r2SCAN+rVV10 predicts that Pb substituting for Ga (9-fold site) in Ti5Ga4 (P63/mcm) (1 in 16) has a density of states within about 0.4 eV of the Fermi energy of 0.922 states/eV per atom. LAK predicts that a neutral Ti interstitial in ZrTiInC (P-6m2) (32-atom cell) has a density of states within about 0.4 eV of the Fermi energy of 0.422 states/eV per atom.